Formula, Symmetry, Functional, Remark, me* [m0]
ordered Mg0.2Zn0.8S0.2Se0.8, R3m, GGA-PBEsol, -, 0.12
Mg5S4Se, R3m, HSE06 hybrid DFT, -, 0.25
ordered PbBrI0.25Cl0.75, Cm, rVV10, -, 0.64
CdIn2SeTe3, P1, GGA-PBEsol, -, 0.09
ordered MgZnSn0.5Ge0.5O4, C2/m, WC, -, 0.24
Ca2AuP, R3m, TASK, -, 0.51
Ca4AsSbO, I4mm, DFT-LDA, -, 0.21
Pb4SnSe2Te3, R3m, r2SCAN meta-GGA, doubtful, 0.15
CaPdO3, P6322, r²SCAN+D3(BJ), doubtful, 2.10
InScO3, Imma, mTASK, -, 0.39
ordered Hf0.5Zr0.5GeO4, I-4, GGA-PBEsol, -, 0.84
KLi2F3, I4/mmm, r2SCAN meta-GGA, -, 0.62
In2Ga3BP6, Pmm2, r2SCAN meta-GGA, -, 0.35
Lu2OSeF2, R-3m, r2SCAN meta-GGA, -, 1.14
KICl2, P6_3/mmc, GGA-PBEsol, -, 0.84
CaMgTl2Br6, R-3, N12, -, 0.56
ordered Ca2PCl0.5I0.5, R-3m, r2SCAN meta-GGA, -, 0.48
ordered Mg0.25Cd0.5Zn0.25Te, R3m, mBJ, -, 0.18
MgAgGaTe3, Cm, HSE03, -, 0.13
YMgNS, R-3m, r2SCAN meta-GGA, -, 0.56
SrZnAsH, P3m1, r2SCAN meta-GGA, doubtful: two programs disagree under PBEsol, 0.16
ordered BeSiAs0.5P1.5, C2, r²SCAN+D3(BJ), -, 0.35
Ag2CuPS4, I-4, GGA-PBEsol, -, 0.19
Bi2STeF2, P3m1, r²SCAN+rVV10, -, 0.43
KCs4CuO2Se, P4/mmm, WC, -, 0.46
ordered AgSn0.5Ge0.5Br3, R3, TASK, -, 0.95
Rb2HgSe2, I4/mmm, SOGGA11, -, 0.59
CsZnSb, P6_3/mmc, mBJ, -, 0.42
AuAlTe2, R-3m, MS-PBEl, -, 0.28
Ga4AlInAs2Sb4, C2, HISS, -, 0.07
Na7TaO6, R3, OFR2, -, 0.43
Hf2ZrS5Se, Cm, r²SCAN+D3(BJ)-ATM, doubtful, 0.65